First-principles data

At the ωB97M-V/SMD//B3LYP-D4 with no outer waters level, [Fe(C4H3O6)(H2O)3] in water (octahedral, sextet, ligand bound by 1 alcohol O and 2 carboxyl O, protonated at alcohol O; ligand, in any protonation state: L-tartrate) shows a Wiberg bond order from Fe to the ligand's alcohol O of 0.59, a lowest Wiberg bond order from Fe to the ligand's carboxyl O of 0.29, a highest Wiberg bond order from Fe to the ligand's carboxyl O of 0.31, a lowest Wiberg bond order from Fe to water of 0.16 and a highest Wiberg bond order from Fe to water of 0.19.